Calculated properties

According to r2SCAN+rVV10, the band of the antisymmetric deformation of CH3 bonded to O (4 modes per cell) at the reacting site after the step Si-H* + SiPh(OMe)3 → Si-SiPh(OMe)2* + MeOH on Si(100)-(2×1), with one H on each dimer atom (1.2 nm² cell) (remark: the product may have lower forms) has an ω_harm (lowest mode of the band) of 1469 cm^-1 and a harmonic vibrational frequency of the band's highest mode of 1490 cm^-1.